Simulation summary

BaTiF6 (barium hexafluorotitanate) in R-3m was studied in GW (G0W0 from r2SCAN), where its computed smallest direct band-gap energy E_g,dir equals 8.61 eV, its computed energy gap including spin-orbit interaction equals 8.49 eV and its computed min. direct gap (incl. SOC) equals 8.61 eV.